compound & case & theory & remark & reaction enthalpy at 298 K [eV] \\
\hline
the reaction NbH3Cp2(g) + Si2Cl6(g) + 5/2 H2(g) → NbSi2(s) + 2 CpH(g) + 6 HCl(g) & - & ωB97M-V with measured sublimation enthalpies and rev-vdW-DF2's formation energy of the solid & this method missed its lab check & 3.50 \\
reaction Rh(hfac)(CO)2(g) + 2 CH3OH(g) → Rh(s) + 3/2 C2H2(g) + 6 CO(g) + 6 HF(g) & hfac: hexafluoroacetylacetonate & ωB97M-V with measured sublimation enthalpies & this method missed its lab check & 3.58 \\
the reaction Ni(acac)2(g) + 2 SiH4(g) → NiSi2(s) + 3 C2H2(g) + 4 CO(g) + 8 H2(g) & acac: acetylacetonate & ωB97M(2) with measured sublimation enthalpies and rev-vdW-DF2's formation energy of the solid & the same calculation in ωB97M-V missed its lab check & 9.50 \\
reaction Ru(dmbd)(CO)3(g) + 17 O3(g) → Ru(s) + 6 CO2(g) + 3 CO(g) + 17 O2(g) + 5 H2O(g) & dmbd: 2,3-dimethylbutadiene & ωB97M-V with measured sublimation enthalpies & this method missed its lab check & -67.48 \\
reaction Mo(PhEt)2(g) + 32/3 O3(g) → Mo(s) + 16 CO2(g) + 10 H2(g) & PhEt: ethylbenzene & ωB97M-V with measured sublimation enthalpies & this method missed its lab check & -86.15 \\
the reaction W(CO)6(g) + 2 SiH3CH3(g) → WSi2(s) + 6 CO(g) + 2 H2(g) + 2 CH4(g) & - & ωB97M(2) with measured sublimation enthalpies and rev-vdW-DF2's formation energy of the solid & the same calculation in ωB97M-V missed its lab check & 1.70 \\
reaction 5/2 [Al(N(CH3)2)3]2(g) + TaCl5(g) → Ta(s) + 5 Al(N(CH3)2)2Cl(g) + 5 CH3NCH2(g) + 5/2 H2(g) & - & ωB97M(2) with measured sublimation enthalpies & the same calculation in ωB97M-V missed its lab check & 9.90 \\
the reaction PtCl2(CO)2(g) + H2(g) → Pt(s) + 2 CO(g) + 2 HCl(g) & - & ωB97M(2) with measured sublimation enthalpies & the same calculation in ωB97M-V missed its lab check & 0.40 \\
reaction Ti(N(CH3)2)2Cl2(g) + 3 SiH2I2(g) → TiSi2(s) + 2 CH3NCH2(g) + SiCl2(g) + 4 H2(g) + 6 I(g) & - & ωB97M(2) with measured sublimation enthalpies and rev-vdW-DF2's formation energy of the solid & the same calculation in ωB97M-V missed its lab check & 14.03 \\
reaction Ni(CH2CHCH2)Cp(g) + SiH4(g) → NiSi(s) + 8/5 CpH(g) + 11/5 H2(g) & - & ωB97M-V with measured sublimation enthalpies and rev-vdW-DF2's formation energy of the solid & this method missed its lab check & -2.07 \\
reaction 1/2 [RhCl(CO)2]2(g) + 3/2 [Al(CH3)2Cl]2(g) + 2 H2(g) → RhAl(s) + 2 Al(CH3)Cl2(g) + 2 CO(g) + 4 CH4(g) & - & ωB97M-V with measured sublimation enthalpies and rev-vdW-DF2's formation energy of the solid & this method missed its lab check & -2.67 \\
reaction Ir(Me-amd)(CO)2(g) → Ir(s) + CH3NC(CH3)NCH2(g) + 2 CO(g) + 1/2 H2(g) & Me-amd: N,N'-dimethylacetamidinate & ωB97M-V with measured sublimation enthalpies & this method missed its lab check & 1.70 \\
reaction 7 AlH3(N(CH3)3)(g) + TiCl4(g) → Al3Ti(s) + 4 AlH2Cl(g) + 7 N(CH3)3(g) + 13/2 H2(g) & - & ωB97M(2) with measured sublimation enthalpies and rev-vdW-DF2's formation energy of the solid & the same calculation in ωB97M-V missed its lab check & 2.54 \\
the reaction Al(CH3CH(CH2)CH3)3(g) + Ti(C6H6)2(g) → TiAl(s) + 21/8 CH3C(CH2)CH3(g) + 9/2 CH3CCH(g) & - & ωB97M(2) with measured sublimation enthalpies and rev-vdW-DF2's formation energy of the solid & the same calculation in ωB97M-V missed its lab check & 8.31 \\
the reaction 4 IrCl(CO)3(g) + 14 SiH3Cl(g) → Ir4Si5(s) + 9 SiCl2(g) + 12 CO(g) + 21 H2(g) & - & CCSD(T) with measured sublimation enthalpies and rev-vdW-DF2's formation energy of the solid & - & 8.15 \\
net deposition reaction Pt(PF3)4 (g) + 1⁄3 Si3H8 (g) -> PtSi (s) + 4 PF3 (g) + 4⁄3 H2 (g) & - & ωB97M-V with measured sublimation enthalpies and rev-vdW-DF2's formation energy of the solid & this method missed its lab check & -0.17 \\
the reaction 2 RuCp2(g) + 9 SiH2Cl2(g) → Ru2Si3(s) + 4 CpH(g) + 6 SiHCl3(g) + 4 H2(g) & - & CCSD(T) with measured sublimation enthalpies and rev-vdW-DF2's formation energy of the solid & - & -3.11 \\
reaction 2 Ni(acac)2(g) + SiHCl3(g) + 15 H2(g) → Ni2Si(s) + 10 C2H4(g) + 3 HCl(g) + 8 H2O(g) & acac: acetylacetonate & ωB97M-V with measured sublimation enthalpies and rev-vdW-DF2's formation energy of the solid & this method missed its lab check & 0.98 \\
reaction 4 Ru(tmm)(CO)3(g) + 95/3 Al(CH3)3(g) + 16/3 H2(g) → Ru4Al13(s) + 56/3 AlH(CH3)2(g) + 8 C2H2(g) + 12 CO(g) + 173/3 CH3(g) & tmm: trimethylenemethane & CCSD(T) with measured sublimation enthalpies and rev-vdW-DF2's formation energy of the solid & - & 118.64 \\
reaction 3 Mo(CO)6(g) + 2 SiH2I2(g) → Mo3Si(s) + SiI4(g) + 18 CO(g) + 2 H2(g) & - & ωB97M-V with measured sublimation enthalpies and rev-vdW-DF2's formation energy of the solid & this method missed its lab check & 5.13 \\
reaction Ni(acac)2(g) + 3/2 [Al(N(CH3)2)3]2(g) → NiAl(s) + 2 Al(N(CH3)2)2(acac)(g) + 5 CH3NCH2(g) + 5/2 H2(g) & acac: acetylacetonate & ωB97M-V with measured sublimation enthalpies and rev-vdW-DF2's formation energy of the solid & this method missed its lab check & 4.30 \\
reaction MoCl5(g) + 13/4 SiH3N(CH3)2(g) → MoSi2(s) + 5/4 SiCl4(g) + 13/4 CH3NCH2(g) + 13/2 H2(g), per MoCl5 consumed & - & ωB97M-V with measured sublimation enthalpies and rev-vdW-DF2's formation energy of the solid & this method missed its lab check & -2.22 \\
reaction Co(iPr-amd)2(g) + Al(CH3)3(g) → CoAl(s) + 2 CH3CN(g) + 13/2 C2H4(g) + 2 HCN(g) + 9/2 H2(g) & iPr-amd: N,N'-diisopropylacetamidinate & ωB97M-V with measured sublimation enthalpies and rev-vdW-DF2's formation energy of the solid & this method missed its lab check & 9.08 \\
net ALD reaction Co(CO)4(g) + 2 SiH3N(CH3)2(g) → CoSi2(s) + 2 H2(g) + 4 CO(g) + 2 HN(CH3)2(g) & - & ωB97M-V with measured sublimation enthalpies and rev-vdW-DF2's formation energy of the solid & this method missed its lab check & -1.00 \\